DFT results

DFT (PBEsol) run on hydroxylated monoclinic HfO2(001), with 7.6 bridging OH per nm², band of the bend of OH bonded to two Hf (mixed with the skeletal bend at OH bonded to two Hf; antisymmetric Hf-O stretch of OH bonded to two Hf; the 5th highest in wavenumber of 5 such; one mode per cell) at the reacting site after the step O-H* + HfCl4 → O-HfCl3* + HCl, 1.1 nm² cell (remark: not checked against measurements; the product may have lower forms; less sure, as it couples to atoms that were held) finished: IR intensity per cell with the field normal to the surface = 2.9 km/mol
r2SCAN+rVV10 run on pristine NiAl(110), surface Al atom (bonded to 6 Ni and 3 Al, and to O of the adsorbate; 0.2 Å above the adsorbate-free surface's top heavy atom) beside intact adsorbed N2O, coverage 1.08 per nm² (remark: at best metastable, as a reacted form is lower) finished: shortest Al–Ni bond = 2.39 angstrom, Al-Ni bond length (max) = 2.80 angstrom, minimum Al–Al bond length = 2.84 angstrom, longest Al–Al bond = 2.98 angstrom, d(Al–O_ads) = 1.82 angstrom
ωB97M-V/SMD//B3LYP-D4 with no outer waters run on [BiCl2(H2O)6]⁺(aq), dodecahedral, singlet finished: Wiberg bond order of the Bi–Cl bond = 0.58, smallest Bi–O(water) Wiberg bond index (WBI) = 0.13, highest WBI among the Bi–H2O bonds = 0.21
r2SCAN+rVV10 run on a-SiOC (9 at.% C, H-free, Si42C10O64 supercell), one NO molecule, at one cell's bottleneck, in a ring of 6 Si, 1 C and 5 O atoms, centred 1.6 Å from the nearest atom of the undisturbed glass, closest contact O to O 2.27 Å, at the transition state (remark: the glass is a bond-switching model; the search can miss sites where the gas takes an electron or reacts) finished: highest harmonic normal-mode frequency of the gas species with the glass network fixed = 1930 cm⁻¹, harmonic wavenumber ν̃ of the 2nd highest guest mode in a rigid glass matrix = 400 cm⁻¹, harmonic vibrational frequency of the guest's 3rd highest mode with the glass atoms frozen = 310 cm⁻¹, 4th highest harmonic eigenfrequency of the guest with the glass immobilised = 290 cm⁻¹, 5th highest harmonic eigenfrequency of the guest with the glass immobilised = 240 cm⁻¹